| crystal | symmetry | functional | remark | formation enthalpy [eV atom⁻¹] | experimental value |
|---|---|---|---|---|---|
| η-AuSn$_{4}$ | Ccce, No. 68 | DFT (PBEsol) | - | -0.13 | AuSn4 (η, Aea2): formation enthalpy = -38.7 kJ/mol (273 K) |
| As$_{2}$S$_{3}$ (arsenic trisulfide) | C2, No. 5 | PBEsol+D3(BJ) | doubtful: it includes the strain energy of another functional's geometry | -0.18 | As2S3 (α, orpiment, P21/c): formation enthalpy = -85.8 kJ/mol (298.15 K) |
| Nb$_{2}$RuAl$_{3}$ | P6$_{3}$/mmc, No. 194 | r2SCAN meta-GGA | - | -0.54 | - |
| Ti2Ni | Fd-3m | DFT-LDA | doubtful: it includes the strain energy of another functional's geometry | -0.27 | formation enthalpy = -20 kcal/mol (298 K) |
| Al$_{3}$GaSbAs$_{3}$ | R3m, No. 160 | DFT (PBEsol) | - | -0.30 | - |
| Cs$_{3}$TlGa$_{2}$O$_{6}$ | C2/m, No. 12 | HSE06 hybrid DFT | - | -1.22 | - |
| ordered NbAs$_{0.5}$P$_{0.5}$ | Cm, No. 8 | BLYP | doubtful: it includes the strain energy of another functional's geometry | -0.66 | - |
| CsHgFCl$_{2}$ | P2$_{1}$/m, No. 11 | SevenNet-l3i5 (machine-learned potential) | - | -1.50 | - |
| Au4Ag3In2 | C2/m | r2SCAN meta-GGA | - | -0.14 | - |
| Sr7PbO8 | Fm-3m | vdW-DF-C09 | doubtful: it includes the strain energy of another functional's geometry | -2.90 | - |
| Ba$_{2}$Au$_{3}$ | R-3m, No. 166 | PBEsol+D3 | doubtful: it includes the strain energy of another functional's geometry | -0.55 | - |
| TaWCo$_{3}$ | Cc, No. 9 | PET-OMat-S (machine-learned potential) | - | -0.06 | - |
| ordered Ba$_{0.5}$Ca$_{0.5}$ | P4/nmm, No. 129 | DFT-LDA | doubtful: it includes the strain energy of another functional's geometry | 0.11 | - |
| Ra$_{2}$Na$_{3}$AgSi$_{2}$S$_{8}$ | P2, No. 3 | PET-MAD-S 1.6 (machine-learned potential) | - | -1.39 | - |
| ScRu$_{2}$Ge$_{2}$ | I4/mmm, No. 139 | HSE06 hybrid DFT | - | -0.66 | - |
| Li2TlAsS4 | I-42m | HSE06 hybrid DFT | - | -0.71 | - |
| ScPd2Ni | P4/mmm | r2SCAN meta-GGA | doubtful: it includes the strain energy of another functional's geometry | -0.68 | - |
| Sc2Cu4AlGa5 | Cmmm | PET-OMat-S (machine-learned potential) | - | -0.27 | - |
| PdAgSn2 | P-3m1 | DFT (PBEsol) | - | -0.28 | - |
| In2PSb | Cm | PET-OMat-S (machine-learned potential) | - | -0.14 | - |
| Sc2Pd2Ga | Immm | PBEsol+D3(BJ)+SOC | doubtful: it includes the strain energy of another functional's geometry | -0.82 | - |
| PdAuIn2 | Fm-3m | rev-vdW-DF2 | doubtful: it includes the strain energy of another functional's geometry | -0.25 | - |
| LaRh$_{2}$Si$_{2}$N | I4/mmm, No. 139 | r2SCAN meta-GGA | - | -1.26 | - |
| Al$_{4}$Si$_{4}$Te$_{3}$Se | Pm, No. 6 | rev-vdW-DF2 | - | -0.31 | - |